{"formula": "Ba3V2O8", "sg": "R-3m", "case": "Zr substituting for Ba (6-fold site), 16.7% Zr", "xc": "HSE06", "remark": "doubtful: the cells may differ in a second way, such as a distortion that only some of them made, so their differences needn't come from the stated change", "mean distance between the dopant and its 6 nearest neighbours [Å]": 2.135, "atomic volume change ΔΩ/Ω0 [%]": 0.062}